DFT results

formula; symmetry; system; theory; result; experimental value
SrPd6Cu6; Immm; -; r2SCAN; "volumetric mass density 9.69 g/cm³; signed distance to the hull of all other phases (positive above) 13 meV atom⁻¹; energy of cohesion 4.06 eV/atom; total DOS at the Fermi energy 0.30 per eV per atom"; -
CaV2O6; C2/m; (100) surface; r2SCAN; E_surf 0.64 J/m2; -
Nb2H; C222; -; r2SCAN+rVV10; ΔH_f -0.20 eV/atom; -
Sc6Mg2O; P-3m1; -; r2SCAN; volume per atom 21.0 Å³ per atom; -
TaWB; Cmcm; (061) surface; r2SCAN; work function Φ 4.78 eV; -
Mg2GeSiN4; Pmn21; Li_i; the study of a defect (r2SCAN, against HSE06's band edges, with one trapped carrier's self-interaction removed); "mid-gap defect formation energy in the most favourable chemical-potential limit 1.15 eV; interstitial formation energy at mid-gap (elemental reference) 0.57 eV"; -
CuIn3Sb2Te2; P-4m2; -; HSE06; calculated band gap 0.54 eV; -
Ti2SnO6; P42/mnm; -; DD-RSH-CAM with spin-orbit coupling; calculated bandgap difference (lowest direct − fundamental, DD-RSH-CAM) 0.00 eV; -
CdInPS; R3m; -; HSE06 with spin-orbit coupling where it matters, at 300 K; m*_DOS,h (HSE06) 0.57 m0; -
AgMg2GaSe4; I-42m; -; HSE06; ΔH_f -1.00 eV/atom; -
Sc2In2S; R-3m; -; r2SCAN; magnetic moment 0.00 μB per atom; -
W31Mo; Fm-3m; -; r2SCAN; volume per atom 15.9 Å³ per atom; -
(0001)-oriented YPt4In4 surface; P63/mmc; -; r2SCAN; work function Φ 4.40 eV; -
Cu2ZnSiSe4; Pc; -; HSE06; calculated band gap 2.07 eV; band gap = 2.22 eV (wurtz-kesterite, direct)
PtSbS; P213; -; r2SCAN+rVV10; "elongation of the Wulff shape 1; equilibrium crystal shape (ECS) flatness 1; weighted surface energy of the Wulff shape 0.589 J/m2; nanoparticle formation energy (size 5 nm) -0.358 eV/atom"; -
Ba2Mg(AsO4)2; P21/c; -; r2SCAN; ΔH_f -2.42 eV/atom; -
Zr5MoN6; C2/m; -; r2SCAN; "shear modulus G 141 GPa; elastic modulus (E) 360 GPa"; -
Li3UO4; I4/mmm; -; r2SCAN+U; magnetic moment 0.00 μB per atom; -
OsCd3In8Sn4As16; I-4m2; -; r2SCAN+rVV10; bulk modulus K 59 GPa; -
(100)-oriented YVO4 surface; I41/amd; -; r2SCAN; E_surf 0.64 J/m2; -
(010)-oriented Tb2Ir2Ge surface; C2/c; -; r2SCAN; E_surf 1.37 J/m2; -
La11V12O36; P1; -; r2SCAN+U; ΔH_f -3.21 eV/atom; -
SrPdIn2; Cmcm; -; r2SCAN+rVV10; volume per atom 24.2 Å³ per atom; -
(111)-oriented Co10GaB3 surface; Fm-3m; -; r2SCAN; E_surf 2.23 J/m2; -
NdGaTe2; P21/m; -; r2SCAN; volume per atom 28.8 Å³ per atom; -
Cu3TaTe4; P-43m; -; r2SCAN; electronic contribution to the dielectric constant from r2SCAN 8.85; -
pyrochlore Ca2Ru2O7; -; -; r2SCAN; magnetic moment 0.00 μB per atom; -
(0001)-oriented BaSb2O6 surface; P-31m; -; r2SCAN; "H2O adsorption energy at a metal or metalloid cation site -1.03 eV; NH3 adsorption energy at a metal or metalloid cation site -0.84 eV; ΔΔE_ads(H2O − NH3) at a metal/metalloid ion site -0.20 eV"; -
Hf2CoP; P21/m; -; r2SCAN; ΔH_f -0.92 eV/atom; -
Bi7Ta3O18; C2/m; vanadium replacing bismuth; the study of a defect in HSE06 (with r2SCAN's lattice and size correction); "E_C − E_D (HSE06) 1.13 eV; HSE06 acceptor ionisation energy of the defect, measured from the top of the valence band 2.46 eV; HSE06 ionization energy of the deepest defect level, measured from the nearer band edge 1.52 eV"; -
Y2NiInGe5; Amm2; -; r2SCAN; ΔH_f -0.50 eV/atom; -
calcite-type FeBO3; -; -; r2SCAN; "volumetric mass density 4.26 g/cm³; signed distance to the hull of all other phases (positive above) 1 meV atom⁻¹; energy of cohesion 5.99 eV/atom"; density = 4.28 g/cm³ (trigonal, 298 K, X-ray density)